Simulation summary

compound; symmetry; theory; result
K4Na3AgO4 (potassium sodium silver oxide); I-42m; MACE-MPA-0 (machine-learned potential); "v_t (polycrystal) 1.887 km/s; Debye temperature derived from elastic moduli 243.5 K"
CsNaCdSe2 (cesium sodium cadmium selenide); I-4m2; r²SCAN-L; effective mass of electrons 0.23 mₑ
Pt3Pd2Cu intermetallic; P-3m1; PET-OMAD-S (machine-learned potential); E_f -0.08 eV atom⁻¹
ordered Na0.5K0.5TlBr2; Cmmm; PBEsol; "polycrystalline shear modulus in the Voigt-Reuss-Hill approximation 8.08 GPa; modulus of elasticity (Hill average) 21.31 GPa; highest Γ-point phonon frequency of the simulation cell 129.1 1/cm; mixing enthalpy with respect to Cmmm NaTl3Br4 and Cmmm NaK3Br4 -3.180 meV/atom; Hill-averaged Poisson ratio 0.318; longitudinal sound speed in the polycrystalline material 2.479 km/s"
KTlSeS; Ima2; PBEsol; "longitudinal sound speed in the polycrystalline material 2.678 km/s; v_t (polycrystal) 1.507 km/s; Debye temperature derived from elastic moduli 166.4 K"
Ni5As (nickel arsenide); Cmmm; r2SCAN; "average DOS within approximately ±0.2 eV of the Fermi level 1.001 states/eV per atom; spin polarization near the Fermi level -50.06 %; largest atomic spin magnetic moment 0.480 μB"
ordered Cd0.6Zn0.4Te; R3m; HSE06; lowest ω_opt(Γ) (< 0 if imaginary) 23.74 1/cm
MgHg2Se3 (magnesium mercury selenide); Cm; HSE06; "lattice constant a 4.333 angstrom; cell parameter along the b axis 12.93 angstrom; lattice parameter c 6.079 angstrom; mass density 6.460 g/cm³; average nearest-neighbor distance 2.612 angstrom; mean bond length at the Se site for 4-fold coordination 2.642 angstrom"